Simulation summary

Formula & Symmetry & Functional & Result \\
\hline
Rb4Hf11Te24 & P-31m, No. 162 & r2SCAN+rVV10 & formation energy -1.00 eV/atom \\
In3RhS6 & Fdd2, No. 43 & rev-vdW-DF2 & calculated minimum direct band gap 0.94 eV \\